Simulation summary

Formula & Space group & Case & Method & Remark & Result \\
\hline
AlLi$_{7}$ & P$\bar{1}$ & - & DFT-PBEsol & - & density of states within about 0.2 eV of the Fermi level 0.394 states/eV per atom; shear modulus (Hill average) 10.45 GPa; Young's modulus (Hill average) 26.65 GPa; Poisson's ratio (Hill average) 0.276; longitudinal speed of sound in a polycrystal 6.222 km/s; transverse speed of sound in a polycrystal 3.464 km/s \\
SnZr$_{2}$ & I4/mcm & - & OFR2 & - & density of states within about 0.2 eV of the Fermi level 0.505 states/eV per atom \\
Ag$_{8}$Ge & I4/mmm & with the lattice vectors of Pd$_{8}$Ge & DFT-HSE06 & - & density of states within about 0.2 eV of the Fermi level 0.185 states/eV per atom \\
Al$_{5}$Ru$_{2}$Ti & Cm & - & AM05 & - & density of states within about 0.2 eV of the Fermi level 0.599 states/eV per atom \\
CrTa$_{2}$ & I4/mmm & - & r2SCAN+rVV10 & - & density of states within about 0.2 eV of the Fermi level 1.108 states/eV per atom; mean Fermi velocity 3.850 10⁵ m/s \\
Pt$_{3}$Ir$_{5}$ & I$\bar{4}$m2 & - & DFT-r2SCAN & - & density of states within about 0.2 eV of the Fermi level 1.249 states/eV per atom \\
ZnFe3S4 & P-43m & - & WC & not the ground state; doubtful & density of states within about 0.2 eV of the Fermi level 1.013 states/eV per atom; shear modulus (Hill average) 23.59 GPa; Young's modulus (Hill average) 64.79 GPa; elastic constant C11 142.3 GPa; elastic constant C12 56.64 GPa; elastic constant C44 15.47 GPa \\
Al$_{2}$Cu$_{3}$AgNi$_{2}$ & R3m & - & DFT-r2SCAN & - & density of states within about 0.2 eV of the Fermi level 0.379 states/eV per atom \\